Simulation summary

When Fe2BC3 (Fmm2) (on the lattice of Ru2BC3) is calculated with SCAN+rVV10, the electronic DOS in a window of about ±0.4 eV centered on the Fermi energy is 0.433 states/eV per atom, the spin polarization around the Fermi energy is -69.45 % and the maximum site-projected spin moment is 2.843 μB.

When Pb5Si4C3 (Pm, #6) is calculated with LAK, the electronic DOS in a window of about ±0.4 eV centered on the Fermi energy is 0.239 states/eV per atom.

When ordered Zr0.5Ti2.5O4 (Cmmm, #65) is calculated with HSE06 hybrid DFT, the electronic DOS in a window of about ±0.4 eV centered on the Fermi energy is 0.252 states/eV per atom.

When intermetallic TaNiPt (C2/m, #12) (+3% biaxial (001) strain at constant perpendicular cell length) is calculated with DFT (PBEsol), the electronic DOS in a window of about ±0.4 eV centered on the Fermi energy is 0.536 states/eV per atom, the strain energy per atom is 44.29 meV per atom and the ⟨σ∥⟩ (tension positive) is 15.03 GPa.

When HfTi3CN2 (P1, #1) (ε_[100] = -1.6%, uniaxial) is calculated with DFT (PBEsol), the electronic DOS in a window of about ±0.4 eV centered on the Fermi energy is 0.340 states/eV per atom, the strain energy per atom is 3.067 meV per atom and the σ (uniaxial, tension positive) is -5.455 GPa.

We ran GFN1-xTB (tight binding) on AgCuAuI2Br2 (Ama2, #40) and found that its electronic DOS in a window of about ±0.4 eV centered on the Fermi energy is 1.540 states/eV per atom, its polycrystalline shear modulus in the Voigt-Reuss-Hill approximation is 6.61 GPa, its Young's modulus (Voigt–Reuss–Hill average) is 17.69 GPa, its maximum phonon frequency at Γ (simulation cell) is 184.4 cm^-1, its energy relative to the C2 ordering is 9.449 meV per atom and its Hill-averaged Poisson ratio is 0.339.

When ZrMo3Se2Te6 (P3m1, #156) is calculated with HSE06 hybrid DFT, the electronic DOS in a window of about ±0.4 eV centered on the Fermi energy is 0.135 states/eV per atom.

When TaW3S5Te3 (P3m1, #156) (-2.25% biaxial strain parallel to (0001)) is calculated with HSE06+D3(BJ), the electronic DOS in a window of about ±0.4 eV centered on the Fermi energy is 0.165 states/eV per atom.

When Ga2B4N3P3 (P3m1, #156) is calculated with r2SCAN meta-GGA, the electronic DOS in a window of about ±0.4 eV centered on the Fermi energy is 0.115 states/eV per atom.

When InSb (Cmcm) (+1% biaxial strain in the (100) plane) is calculated with HSE06 hybrid DFT, the electronic DOS in a window of about ±0.4 eV centered on the Fermi energy is 0.327 states/eV per atom.

When intermetallic CoIn2 (Fddd, #70) (pressurized to 7.5 GPa) is calculated with r2SCAN+rVV10, the electronic DOS in a window of about ±0.4 eV centered on the Fermi energy is 0.813 states/eV per atom.

We ran r2SCAN meta-GGA on intermetallic Nb2MoIr3Co6 (Pmmm, #47) (+1.2% biaxial strain parallel to (001)) (remark: doubtful: the cells may be in different spin or electronic states, so their differences needn't come from the stated change) and found that its electronic DOS in a window of about ±0.4 eV centered on the Fermi energy is 0.623 states/eV per atom, its spin polarization around the Fermi energy is -24.32 % and its maximum site-projected spin moment is 1.311 μB.

When intermetallic Fe3Rh2PdNi6 (Pmm2, #25) is calculated with r2SCAN meta-GGA, the electronic DOS in a window of about ±0.4 eV centered on the Fermi energy is 0.600 states/eV per atom, the spin polarization around the Fermi energy is -39.65 % and the maximum site-projected spin moment is 3.232 μB.

We ran DFT (PBEsol) on MnIrZn4 (C2/m) (+1.5% uniaxial strain along [100], other dimensions held) and found that its electronic DOS in a window of about ±0.4 eV centered on the Fermi energy is 0.358 states/eV per atom, its maximum site-projected spin moment is 3.543 μB, its strain energy per atom is 2.214 meV per atom and its σ (uniaxial, tension positive) is 3.490 GPa.

When LaRuC2 (lanthanum ruthenium carbide) (P4_1, #76) is calculated with r2SCAN meta-GGA, the electronic DOS in a window of about ±0.4 eV centered on the Fermi energy is 0.500 states/eV per atom and the energy difference ΔE with respect to the Cmcm phase is 21.88 meV per atom.

We ran DFT (PBEsol) on Pb3ZrTiRuO9 (Amm2, #38) (-1.2% biaxial strain parallel to (100)) and found that its electronic DOS in a window of about ±0.4 eV centered on the Fermi energy is 0.220 states/eV per atom, its spin polarization around the Fermi energy is -27.35 %, its maximum site-projected spin moment is 1.091 μB, its strain energy per atom is 3.088 meV per atom and its ⟨σ∥⟩ (tension positive) is -3.413 GPa.